[PBEsol ΔSCF on r²SCAN+rVV10 geometries] bare, unpassivated (110) RuAl, Sn atom (in Cl2Sn; bonded to 2 Cl, and to Ru of the surface) of reacted SnCl4 (split into Cl2Sn (on Ru) and 2 × Cl (on Al and Ru)), θ = 1.00 nm⁻² (remark: not checked against measurements; other products may be lower): work-function-corrected Sn 3d5/2 binding energy shift vs. Sn with 4 bonded Cl neighbours in SnCl4 vapour (Φ of the adsorbate-free surface added) = -4.39 eV